Calculated properties

With DFT-HSE06, we obtain for BeReON2H [Pm, no. 6] a theoretical band-gap energy of 1.24 eV. Calculations on inverse spinel Mg2SnO4 [Imma] with DFT-HSE06 yield a theoretical band-gap energy of 4.53 eV. With DFT (LDA), we obtain for Si5O(AsO4)6 [R-3, no. 148] a B_0 of 73 GPa. Calculations on OsRe2I9 [P21/m, no. 11] with r²SCAN+rVV10 yield a formation enthalpy of 0.01 eV per atom. With evGW0, we obtain for SrCaHf2O6 [Pmc21] a theoretical band-gap energy of 7.06 eV. With DFT-HSE06, we obtain for 2H-SiC [P63mc, no. 186] a theoretical band-gap energy of 3.15 eV. In experiments on SiC (P63mc), the band gap is 3.2 eV (2H). Calculations on NaSbS2 [R-3m, no. 166] with r²SCAN+rVV10 yield a ρ of 3.87 g/cm^3 and an E_coh of 3.27 eV per atom. As measured, NaSbS2 (β, NaCl type, high-temperature modification, Fm-3m) has a density of 3.6 g/cm³ (X-ray density). Calculations on Ti6PdZn [Pmna, no. 53] with r²SCAN+rVV10 yield a formation enthalpy of -0.24 eV per atom. Calculations on HgZn6O7 [C2, no. 5] with r²SCAN+rVV10 yield a formation enthalpy of -1.46 eV per atom. With DFT-r2SCAN, we obtain for Chevrel-phase MgMo3Se4 [P-1, no. 2] a shear modulus of 35 GPa and a Young's modulus of elasticity of 88 GPa. Calculations on a (010)-oriented surface of Cd15PdTe15 [Pmn21, no. 31] with DFT-r2SCAN yield a surface energy σ of 0.23 J m-2. Calculations on W4B3 [C2/m, no. 12] with DFT-r2SCAN yield a shear modulus of 159 GPa and a Young's modulus of elasticity of 412 GPa. Calculations on TlLaO3 [Pnma, no. 62] with DFT-r2SCAN yield a formation enthalpy of -2.23 eV per atom. Calculations on Ba13W10O39 [R-3m] with DFT-r2SCAN yield a ρ of 8.19 g/cm^3, an energy above the convex hull of competing phases of 44 meV per atom, an E_coh of 6.31 eV per atom and a DOS(E_F) of 0.12 per eV per atom. With DFT-r2SCAN, we obtain for Mg3Al2As4 [P-42m] a B_0 of 60 GPa. With DFT-r2SCAN, we obtain for 3R-CuInO2 a theoretical band-gap energy of 0.69 eV.